{"compound": "NbMoWS₆", "space_group": "P1, triclinic", "method": "vdW-DF", "remark": "doubtful: it includes the strain energy of another functional's geometry", "formation enthalpy [eV/atom]": -0.99}
{"compound": "pyrite-type FeSe₂", "method": "revPBE", "remark": "doubtful: it includes the strain energy of another functional's geometry", "formation enthalpy [eV/atom]": -0.19, "experimental value": "FeSe2 (phase not stated): formation enthalpy = -108.7 kJ/mol (298.15 K, derived from measured decomposition enthalpy at 857 K, decomposition calorimetry)"}
{"compound": "B2 TiZn", "space_group": "Pm-3m", "system": "(110) surface, 11.0 Å film", "method": "DFT-PBE", "remark": "doubtful: it includes the strain energy of another functional's geometry", "E_surf [J/m2]": 2.16}
{"compound": "SrGaAl₂Si", "space_group": "P3̄m1, trigonal", "system": "Sn dopant on a Ga site, sublattice concentration 1/8", "method": "MACE-MPA-0 (machine-learned potential)", "substitution energy [eV]": 0.05}
{"compound": "ordered Rb₀.₅Na₀.₅O", "space_group": "Pmmn, orthorhombic", "method": "PBE+D3", "theoretical band gap E_g [eV]": 1.75}
{"compound": "Cd3Zn3S5Se", "space_group": "P3m1", "system": "neutral Zn vacancy (site 3 of 3), 36-atom cell, from the pure elements", "method": "DFT (LDA)", "remark": "doubtful: it includes the strain energy of another functional's geometry", "formation enthalpy [eV]": 4.21}
{"compound": "PbSnSb2", "space_group": "P-6m2", "system": "(11-20) surface, 10.3 Å film", "method": "DFT (LDA)", "average nearest-neighbor distance [angstrom]": 2.923, "extent of the slab's atomic coordinates along the surface normal [angstrom]": 8.298, "minimum atomic pair distance r_min [angstrom]": 2.870}
{"compound": "orthorhombic PtSi", "space_group": "Pnma", "method": "DFT-PBE", "electronic DOS in a window of about ±0.2 eV centered on the Fermi energy [states/eV per atom]": 0.235}